{"formula": "Cd4HgS3Te2", "sg": "Cm", "case": "neutral mercury antisite on the cadmium site (Hg_Cd) (next to 3 S and 1 Te), 30-atom cell, chemical potentials of the pure elements", "xc": "PBEsol+D3", "remark": "doubtful: it includes the strain energy of another functional's geometry", "formation enthalpy [eV]": 0.51}